Computed values

crystal, symmetry, system, functional, remark, result
Ta3NbC4, Pmmm, -, revTPSS, doubtful: it includes the strain energy of another functional's geometry, ΔHf -0.72 eV per atom
ordered Ge0.5Si0.5O2, Imm2, -, SevenNet-0+D3(BJ) (machine-learned potential), -, mean atomic volume 18.7 Å3/atom
CdZnSSe, P3m1, "-3% biaxial strain in the (0001) plane, other dimensions held", Stillinger-Weber (force field), -, "E(ε) − E(0) 22.99 meV atom⁻¹; average in-plane normal stress (+ tensile, − compressive) -5.473 GPa"
YSc2N3, Immm, -0.5% uniaxial strain along [100], AM05, -, calculated band gap 0.00 eV